crystal; symmetry; case; functional; remark; result
Pd-In compound PdIn6; P4/mmm; -; PBEsol; -; density of states N(E) averaged over approximately EF ± 0.2 eV 0.502 states/eV per atom
K-Cd-Zn-Sn compound K4CdZnSn2; Cm; -; PBEsol; -; formation enthalpy -0.18 eV atom⁻¹
LaBi2O4I; P4/mmm; -; HSE06; -; calculated smallest direct gap 2.461 eV
Ti3NbMn4; Fmmm; -; SevenNet-0 (machine-learned potential); -; "VRH shear modulus G 59.57 GPa; Young's modulus E in the Hill approximation 163.8 GPa; polycrystalline Poisson's ratio ν (Hill average) 0.374; polycrystalline P-wave velocity 6.540 km s⁻¹; aggregate shear-wave velocity VS 2.930 km s⁻¹; θD from the mean sound velocity 411.8 K"
Ta2Ir5RuGe4; I4/mmm; +2.4% biaxial strain in the (001) plane, other dimensions held; PBEsol; -; "density of states N(E) averaged over approximately EF ± 0.4 eV 0.568 states/eV per atom; E_strain 29.55 meV per atom; average in-plane normal stress (+ tensile, − compressive) 12.50 GPa"
rubidium lanthanum bismuth sulfide Rb2LaBiS4; P2/m; under an applied pressure of 2 GPa; PBEsol; -; volume 27.6 Å3/atom
ordered W0.5Mo0.5O3; -; two-dimensional structure; LDA; doubtful; electron affinity 6.97 eV
BaNa2GeSSe3; Cm; under biaxial strain of +2% in the (001) plane, other dimensions fixed; SevenNet-0 (machine-learned potential); -; "E_strain 3.209 meV per atom; average in-plane normal stress (+ tensile, − compressive) 0.900 GPa"
Ti-Mo-In compound TiMo4In; F-43m; lattice parameters set to TiFe4In values; r²SCAN+rVV10; -; calculated energy gap 0.00 eV
Hf2TiSSe5; P3m1; +1% biaxial strain in the (0001) plane; HSE06+D3; -; calculated energy gap 0.70 eV
Nb-Ru compound Nb3Ru; Cmcm; (001) biaxial strain, ε = +2%; r2SCAN; -; "density of states N(E) averaged over approximately EF ± 0.2 eV 0.573 states/eV per atom; E_strain 11.62 meV per atom; average in-plane normal stress (+ tensile, − compressive) 5.607 GPa"
Cd3Zn2STe4; Cm; under an applied pressure of 1 GPa; PBEsol; -; electron effective mass m* 0.08 mₑ
sodium aluminum tantalum oxide NaAl2TaO6; R-3; -; SCAN; doubtful; electron effective mass m* 1.90 mₑ
Cu-Sn compound CuSn3; Pm-3m; -; LDA; doubtful; "density of states N(E) averaged over approximately EF ± 0.2 eV 0.330 states/eV per atom; ⟨vF⟩ 9.651 10⁵ m/s"
Sn4Hg4Te3Se5; Cmm2; -; rev-vdW-DF2; -; volume 30.2 Å3/atom
FeSn (iron monostannide); P6/mmm; -; PBEsol+DMFT; -; "largest persistent d-electron local moment in the paramagnet 1.357 μ_B; max. d-shell μ_inst 2.075 μ_B; ratio of the quasiparticle effective mass to the band mass 3.308"
yttrium scandium gallium nitride Y2Sc3GaN6; Pm; -; HSE06; -; volume 12.1 Å3/atom
barium cobalt phosphide Ba2Co3P3; Immm; lattice parameters set to Ba2Pd3P3 values; PBEsol; -; "density of states N(E) averaged over approximately EF ± 0.4 eV 0.994 states/eV per atom; spin polarization around the Fermi energy -15.28 %; max. atomic spin moment ms 0.980 μ_B"
Ti-Cu-W-Ru compound Ti2Cu2WRu3; P4mm; -; rMS-RPBEl; -; volume 13.9 Å3/atom
tin platinum sulfide SnPt3S8; C2/m; -; r²SCAN+D3(BJ); -; average S-site bond length (3 nearest neighbors) 2.431 angstrom
ZnAlInS2Te2; C2; -; HSE06@PBE; -; calculated energy gap 1.72 eV
CaSnO2; Pmmn; -; r²SCAN+rVV10; -; formation enthalpy -2.26 eV atom⁻¹
Sr2Co2O5; P4/mmm; -; LDA; -; magnetization M 0.41 μB per atom
magnesium copper indium sulfide MgCu2In2S5; P1; -; PET-OMAD-S (machine-learned potential); -; formation enthalpy -0.66 eV atom⁻¹
tantalum copper phosphide Ta6CuP2; P-62m; -; r2SCAN; -; density of states N(E) averaged over approximately EF ± 0.2 eV 0.685 states/eV per atom
zirconium tungsten titanium carbide Zr2W3TiC6; P4mm; -; r2SCAN; -; density of states N(E) averaged over approximately EF ± 0.4 eV 0.368 states/eV per atom
Mo-Co compound MoCo5; Cmmm; -; MACE-MPA-0 (machine-learned potential); -; formation enthalpy 0.05 eV atom⁻¹
Ta-Co-Cu-Al compound Ta4CoCu3Al4; Amm2; under an applied pressure of 5 GPa; r2SCAN; -; "cell parameter a 7.952 angstrom; b-axis lattice constant 4.972 angstrom; unit-cell edge length c 8.410 angstrom; D_calc 10.80 g/cc; mean NN distance 2.518 angstrom; minimum first-shell distance around Co 2.360 angstrom"
Ti-Co-Ga-Al compound Ti2Co4GaAl; P4/mmm; -; r2SCAN; -; formation enthalpy -0.48 eV atom⁻¹
Zr-W compound Zr3W2; I4/mmm; uniaxial strain ∥ [001]: -0.8%; HSE06; -; calculated energy gap 0.00 eV
Y2SnN; P63/mmc; -; PBEsol; -; formation enthalpy -1.30 eV atom⁻¹
Y-Ni-Zn-Al compound Y3NiZn2Al3; P-62m; -; vdW-DF2; -; volume 20.7 Å3/atom